Calculated properties

- aluminum antimonide (AlSb) (space group Pa-3, no. 205): r2SCAN+D3(BJ) shear modulus (Hill average) 37.55 GPa, Young's modulus (Hill average) 92.38 GPa, elastic constant C11 104.7 GPa, elastic constant C12 33.17 GPa, elastic constant C44 38.80 GPa [experiment: AlSb (zincblende, F-43m): shear modulus = 31.1 GPa (isotropic polycrystal average), Young's modulus = 79.4 GPa (isotropic polycrystal average)]
- LaSbN2I2 (space group Pmm2, no. 25), under 1 GPa: PBE+D3(BJ) lattice constant a 3.830 Å, lattice constant b 4.154 Å, lattice constant c 9.728 Å, density 5.820 g/cm³, mean distance to the nearest neighbour 2.504 Å, shortest distance from Sb to its first shell of neighbours 2.136 Å
- ZrTaSiSn (space group Pmmm, no. 47), under 12 GPa: PBE density of states within about 0.2 eV of the Fermi level 0.500 states/eV per atom
- InGaTeSe (space group Ima2, no. 46), [100] axis strained uniaxially by +1%: r2SCAN energy relative to the unstrained cell 0.551 meV/atom, uniaxial stress, positive in tension 0.626 GPa
- europium rhenium germanide (Eu2Re15Ge2) (space group R-3m, no. 166): PBE+U lattice constant a 9.164 Å, lattice constant c 13.50 Å
- CaCd2PSb (space group P3m1, no. 156): MACE-MPA-0 (machine-learned potential) volume 26 Å³ per atom
- ordered ZnS0.5Se0.5 (space group R-3m, no. 166): PET-MAD-S 1.6 (machine-learned potential) volume 17 Å³ per atom
- K2TaNbO6 (space group Fm-3m), -2.4% biaxial strain in the (001) plane: vdW-DF computed band gap 1.8 eV [experiment: unstrained KTa0.5Nb0.5O3 (alloy): band gap = 3.6 eV]
- cubic perovskite KSnI3 (space group Pm-3m), on the lattice of RbSnI3: PBE computed band gap 0.5 eV
- ordered In0.5Ga1.5O3 (space group Cm, no. 8), under 9 GPa: PBEsol mean electron mass 0.22 electron masses
- ordered Hg0.5Zn0.5S (space group P3m1, no. 156): GW (G₀W₀@PBE) computed band gap 1.1 eV
- ordered In0.5Ga0.5Se (space group P-6m2, no. 187): PBEsol+D3 computed smallest direct gap 0.397 eV